{"compound": "double perovskite WMgBa₂O₆", "space_group": "Fm3̄m", "system": "copper dopant on a magnesium site, 1 in 4", "method": "r²SCAN", "substitutional energy [eV]": 5.35}
{"compound": "Nb₂TaC₃", "space_group": "P3̄m1", "system": "titanium dopant on a niobium site, 1 in 8", "method": "GGA-PBEsol", "near-Fermi-level density of states (DOS, window half-width ≈ 0.4 eV) [states/eV per atom]": 0.342}
{"compound": "Ru₃IrSe₈", "space_group": "R3̄", "method": "SCAN", "remark": "doubtful", "near-Fermi-level density of states (DOS, window half-width ≈ 0.4 eV) [states/eV per atom]": 0.252}
{"compound": "TiNiCl₆", "space_group": "R3", "system": "free-standing 2D crystal, 2 layers", "method": "rev-vdW-DF2", "remark": "doubtful", "CBM effective mass [m_e]": 5.33}